Computed values

W3LiS6 (space group P-3m1) | PET-OMat-S (machine-learned potential) (remark: doubtful: it includes the strain energy of another functional's geometry) | ΔEf: -0.59 eV atom⁻¹
T′-Ni3La4O8, -1% isotropic strain within the (001) plane | PBE (remark: doubtful) | D(E) averaged from about 0.4 eV below to about 0.4 eV above EF: 0.231 states/eV per atom
ordered Ge0.5Si0.5O2 (space group C2), at a pressure of 6 GPa | PBE | electron band mass: 0.53 m_e
Cu2Sb-type Fe2As, +1.5% isotropic strain within the (001) plane | r2SCAN | net magnetic moment μ: 1.73 μB per atom
FeRuBi2O6 (space group R3) | MACE-MPA-0 (machine-learned potential) (remark: doubtful: the cell's symmetry or starting geometry may have kept it from a lower structure) | lowest ω_opt(Γ) (< 0 if imaginary): 75.12 cm^-1
ordered Sc0.5In0.5N (space group P4/mmm) | SevenNet-l3i5+D3(BJ) (machine-learned potential) | E − E(R-3m ordering): 26.95 meV per atom
SnBi2Au2Sb (space group Pmm2) | r2SCAN | atomic volume: 27.4 Å³/atom
ordered Cd0.5Zn0.5S0.75Te0.25 (space group P3m1) | PBE+D3 (remark: doubtful) | polycrystalline shear modulus in the Voigt-Reuss-Hill approximation: 12.97 GPa | VRH Young's modulus: 36.19 GPa | C11: 74.31 GPa | C12: 49.76 GPa | C13: 38.85 GPa | C33: 116.4 GPa
PbSi2C2Sn (space group P3m1), on the lattice of GeSi2C2Sn | rev-vdW-DF2 | D(E) averaged from about 0.2 eV below to about 0.2 eV above EF: 0.256 states/eV per atom
MoTiS4 (space group P2/m) | PBE+D3(BJ) | unit cell dimension a: 5.603 Å | b lattice parameter: 3.241 Å | unit cell dimension c: 6.177 Å | volumetric mass density: 4.230 g/cc | average distance from each atom to its closest neighbor: 2.404 Å | lattice parameter β (conventional cell): 107.8 °
SmFe4Al8 (space group I4/mmm) | PBE | atomic volume: 14.8 Å³/atom
ordered Rb0.5K0.5CaF3 (space group Fm-3m) | MS2 | theoretical E_gap: 6.70 eV